DFT results

crystal & space group & functional & magnetic moment [μB per atom] \\
\hline
NaLi$_{2}$AlF$_{6}$ & Pc & r2SCAN+rVV10 & 0.00 \\
CuVO$_{4}$ & Imma & r2SCAN+U & 0.00 \\